Calculated properties

A Zn atom (bonded to 4 O; 3.12 Å from the defect) at an O vacancy (charge +2; the missing O was bonded to 2 In and 1 Zn; nearest metals Zn at 2.1 Å, In at 2.4 Å, In at 2.8 Å, Zn at 3.1 Å and Zn at 3.1 Å) in amorphous multicomponent oxide with In, Ga and Zn cations in a mole ratio of 2:1:3 was studied in HSE06 on r2SCAN geometries (remark: such values missed their lab check; a learned potential made the glass; includes a lasting rearrangement of the glass), where its C_Q(⁶⁷Zn) equals 16.6 MHz. Within HSE06 on r2SCAN geometries, a Zn atom (neighbours O at 1.95, 1.95 and 2.04 Å; H at 1.59 Å; nearest metal Zn at 2.98 Å; 1.59 Å from the defect) at interstitial H (charge -1; as H on metal; nearest metals Zn at 1.6 Å, Ga at 2.1 Å, Ga at 2.4 Å, Zn at 3.0 Å and Zn at 3.1 Å) in amorphous gallium zinc oxide with an atomic Ga:Zn ratio of 1:1 (remark: such values missed their lab check; a learned potential made the glass; usually not the lowest form at this charge) is found to have a C_Q(⁶⁷Zn) of -17.6 MHz and an asymmetry parameter η of the electric field gradient tensor of 0.35. Within LAK on r2SCAN geometries, a Zn atom (bonded to 4 O; 3.31 Å from the defect) at interstitial H (charge -1; as H on metal; nearest metals Zn at 1.6 Å, Zn at 1.8 Å, Zn at 2.2 Å, Zn at 3.3 Å and Zn at 3.3 Å) in amorphous indium zinc oxide with an atomic In:Zn ratio of 1:5 (remark: such values missed their lab check; a learned potential made the glass; usually not the lowest form at this charge; includes a lasting rearrangement of the glass) is found to have a C_Q(⁶⁷Zn) of -26.8 MHz. A Zn atom (bonded to 4 O at 1.86 to 2.30 Å) in amorphous Ga-Zn oxide (Ga:Zn = 1:2) (defect-free, quenched sample 6) was studied in HSE06 on r2SCAN geometries (remark: such values missed their lab check; a learned potential made the glass; the sign means little, as η is near 1), where its C_Q(⁶⁷Zn) equals 42.4 MHz. A Zn atom (bonded to 4 O at 1.94 to 2.06 Å) in amorphous indium zinc oxide with an atomic In:Zn ratio of 1:2 (defect-free, quenched sample 5) was studied in HSE06 on r2SCAN geometries (remark: such values missed their lab check; a learned potential made the glass), where its C_Q(⁶⁷Zn) equals 38.8 MHz. A Zn atom (bonded to 4 O at 1.94 to 2.03 Å) (the lower in coupling of 2 such) in amorphous gallium zinc oxide with an atomic Ga:Zn ratio of 1:5 (defect-free, quenched sample 7) was studied in DFT (r2SCAN) (remark: such values missed their lab check; a learned potential made the glass), where its C_Q(⁶⁷Zn) equals 16.0 MHz and its asymmetry parameter η of the electric field gradient tensor equals 0.20. Within DFT (r2SCAN), a Zn atom (bonded to 4 O; 3.73 Å from the defect) at an O vacancy (charge +2; the missing O was bonded to 1 In and 3 Zn; nearest metals Zn at 2.1 Å, Zn at 2.1 Å, In at 2.5 Å, Zn at 2.8 Å and In at 3.3 Å) in amorphous indium zinc oxide with an atomic In:Zn ratio of 1:3 (remark: such values missed their lab check; a learned potential made the glass; the sign means little, as η is near 1) is found to have a C_Q(⁶⁷Zn) of -24.4 MHz and an asymmetry parameter η of the electric field gradient tensor of 0.91.